Simulation summary

According to r²SCAN, neutral antisite Si on the Sn sublattice (site 5 of 5) in monoclinic Sn5Ge3Si4 [Pm] (24-atom supercell) has an electronic density of states near the Fermi level (within about 0.4 eV) of 0.067 states/eV per atom.